Co6 Fe1 Mn5 in Cmmm, (010)-oriented surface, d_slab = 17.9 Å | HISS (remark: doubtful: it includes the strain energy of another functional's geometry) | surface energy σ 0.5 J/m2
Au2 Nb1 in P6/mmm, (11-20)-oriented surface, d_slab = 4.6 Å | HISS (remark: doubtful: it includes the strain energy of another functional's geometry) | surface energy σ 1.6 J/m2
Sc3FeC4 in Immm, (100) surface, 5.0 Å film | PBEsol | surface energy σ 2.5 J/m2
scheelite-type CsTcO4, (100)-oriented surface, d_slab = 9.0 Å | SOGGA (remark: doubtful: it includes the strain energy of another functional's geometry) | surface energy σ 0.2 J/m2
C2 Nb2 Zr1 in Immm, (100)-oriented surface, d_slab = 6.4 Å | r2SCAN+SOC | surface energy σ 3.2 J/m2
Mo3 Ta1 Ti2 in P3m1, (11-20)-oriented surface, d_slab = 4.5 Å | PBEsol | surface energy σ 2.7 J/m2
Cl4 Cs2 O2 Ru1 in I4/mmm, (101)-oriented surface, d_slab = 11.6 Å | SevenNet-0 (machine-learned potential) | surface energy σ 0.1 J/m2
Ti1 Zn1 Zr4 in P4/mmm, (110)-oriented surface, d_slab = 6.5 Å | PBEsol | surface energy σ 1.7 J/m2
Mg4SeTe3 in R3m, (11-20) surface, 6.7 Å film | PET-MAD-S 1.6 (machine-learned potential) | surface energy σ 0.4 J/m2
Au1 Ru4 Sc5 in P4/mmm, (110)-oriented surface, d_slab = 4.5 Å | PBEsol | surface energy σ 1.8 J/m2
Al6 Co1 Cu2 Rh1 in P3m1, (11-20)-oriented surface, d_slab = 6.1 Å | vdW-DF (remark: doubtful: it includes the strain energy of another functional's geometry) | surface energy σ 1.4 J/m2
Ge6 Nb1 Ti2 in C222, (001)-oriented surface, d_slab = 20.2 Å | r2SCAN+D3(BJ) | surface energy σ 2.0 J/m2
Al4 Pt1 Ru3 in R-3m, (11-20)-oriented surface, d_slab = 8.4 Å | PBEsol | surface energy σ 2.5 J/m2
C1 N1 Y4 in Imma, (110)-oriented surface, d_slab = 5.0 Å | r2SCAN | surface energy σ 1.0 J/m2
Br6 Rb2 Te1 in I4/m, (101)-oriented surface, d_slab = 6.2 Å | PBEsol | surface energy σ 0.1 J/m2
Co1 Ni2 Sr1 in R-3m, (11-20)-oriented surface, d_slab = 8.0 Å | mBEEF (remark: doubtful: it includes the strain energy of another functional's geometry) | surface energy σ 1.3 J/m2